First-principles data

Q: What does r2SCAN+rVV10 give for Co3Bi2Se2 [C2/m, #12]?
A: The density of states at the Fermi energy including spin-orbit interaction is 0.44 per eV per atom.

Task: estimate the DFT (r2SCAN) result for CeUCu2As2O2 [P4mm].
Answer: density of states at the Fermi energy including spin-orbit interaction 0.64 per eV per atom

Task: estimate the DFT (r2SCAN) result for Ti3Ta3Sn2 [Pmm2, #25].
Answer: density of states at the Fermi energy including spin-orbit interaction 0.84 per eV per atom

Q: What does DFT (r2SCAN) give for Au2AgAl [I4/mmm, #139]?
A: The density of states at the Fermi energy including spin-orbit interaction is 0.25 per eV per atom.

Task: estimate the DFT (r2SCAN) result for PtAgAu3 [C2/c, #15].
Answer: density of states at the Fermi energy including spin-orbit interaction 0.32 per eV per atom

Task: estimate the DFT (r2SCAN) result for Pt2O2F3 [C2/c, #15].
Answer: density of states at the Fermi energy including spin-orbit interaction 0.22 per eV per atom and E_coh (SOC) 3.70 eV/atom

Task: estimate the DFT (r2SCAN) result for Ba2PdAu [P2_1/m, #11].
Answer: density of states at the Fermi energy including spin-orbit interaction 0.62 per eV per atom

Q: What does DFT (r2SCAN) give for Pa2MoSi2 [P4/mbm]?
A: The density of states at the Fermi energy including spin-orbit interaction is 0.93 per eV per atom.

Q: What does DFT (r2SCAN) give for Sr2Cu4AuGe3 [P-4m2, #115]?
A: The density of states at the Fermi energy including spin-orbit interaction is 0.37 per eV per atom.

Q: What does DFT (r2SCAN) give for Ti3TaRu4 [I4/mmm]?
A: The density of states at the Fermi energy including spin-orbit interaction is 0.30 per eV per atom and the E_coh (SOC) is 6.48 eV/atom.

Task: estimate the DFT (r2SCAN) result for MoFe4Ir [F-43m].
Answer: density of states at the Fermi energy including spin-orbit interaction 0.76 per eV per atom

Task: estimate the r2SCAN+rVV10 result for La4SbTeSe2 [Imma, #74].
Answer: density of states at the Fermi energy including spin-orbit interaction 0.50 per eV per atom

Task: estimate the DFT (r2SCAN) result for Sr2Pt4Zn3Sb [P-4m2, #115].
Answer: density of states at the Fermi energy including spin-orbit interaction 0.34 per eV per atom

Q: What does DFT (r2SCAN) give for LaCuAgSn2 [I-4m2, #119]?
A: The density of states at the Fermi energy including spin-orbit interaction is 0.28 per eV per atom.

Q: What does r2SCAN+rVV10 give for Ba2AuSb3 [Fmmm, #69]?
A: The density of states at the Fermi energy including spin-orbit interaction is 0.31 per eV per atom.

Q: What does DFT (r2SCAN) give for Ba3AuSi2 [P2_1/c, #14]?
A: The density of states at the Fermi energy including spin-orbit interaction is 0.50 per eV per atom.

Q: What does r2SCAN+rVV10 give for Cs3Ag2I7 [I4/mmm, #139]?
A: The density of states at the Fermi energy including spin-orbit interaction is 0.26 per eV per atom.

Task: estimate the DFT (r2SCAN) result for ZrTaGa2 [Pnma, #62].
Answer: density of states at the Fermi energy including spin-orbit interaction 0.41 per eV per atom

Q: What does DFT (r2SCAN) give for CrTi3Te6 [R-3, #148]?
A: The density of states at the Fermi energy including spin-orbit interaction is 0.59 per eV per atom.

Task: estimate the DFT (r2SCAN) result for SrPt2CuAl [I-4m2, #119].
Answer: density of states at the Fermi energy including spin-orbit interaction 0.43 per eV per atom

Q: What does DFT (r2SCAN) give for SrPd4Pt2 [I4/mmm, #139]?
A: The density of states at the Fermi energy including spin-orbit interaction is 0.91 per eV per atom.

Task: estimate the DFT (r2SCAN) result for ScAg2Au [Pmmn, #59].
Answer: density of states at the Fermi energy including spin-orbit interaction 0.39 per eV per atom

Q: What does DFT (r2SCAN) give for Mg6Ir2Cu [P-3m1, #164]?
A: The density of states at the Fermi energy including spin-orbit interaction is 0.40 per eV per atom and the E_coh (SOC) is 3.24 eV/atom.

Task: estimate the DFT (r2SCAN) result for Ir3PtGe4 [Pm, #6].
Answer: density of states at the Fermi energy including spin-orbit interaction 0.32 per eV per atom

Q: What does DFT (r2SCAN) give for CaLaNi2Pt6B2 [Cmmm, #65]?
A: The density of states at the Fermi energy including spin-orbit interaction is 0.49 per eV per atom and the E_coh (SOC) is 5.51 eV/atom.

Task: estimate the DFT (r2SCAN) result for Fe2RhPt [I4/mmm].
Answer: density of states at the Fermi energy including spin-orbit interaction 0.53 per eV per atom and E_coh (SOC) 5.17 eV/atom

Q: What does DFT (r2SCAN) give for MnFeIrGe [Pmn2_1, #31]?
A: The density of states at the Fermi energy including spin-orbit interaction is 0.51 per eV per atom.

Task: estimate the DFT (r2SCAN) result for V2WRu [P4/mmm, #123].
Answer: density of states at the Fermi energy including spin-orbit interaction 0.47 per eV per atom and E_coh (SOC) 5.99 eV/atom

Task: estimate the r2SCAN+rVV10 result for SnAs3Te6 [P2_1/m, #11].
Answer: density of states at the Fermi energy including spin-orbit interaction 0.30 per eV per atom

Task: estimate the DFT (r2SCAN) result for TlPu2O2 [I4/mmm, #139].
Answer: density of states at the Fermi energy including spin-orbit interaction 0.82 per eV per atom

Q: What does DFT (r2SCAN) give for LaIr3Pt2 [P6/mmm, #191]?
A: The density of states at the Fermi energy including spin-orbit interaction is 0.75 per eV per atom and the E_coh (SOC) is 6.11 eV/atom.

Task: estimate the r2SCAN+rVV10 result for Y5SbTe4 [I4/mmm, #139].
Answer: density of states at the Fermi energy including spin-orbit interaction 0.45 per eV per atom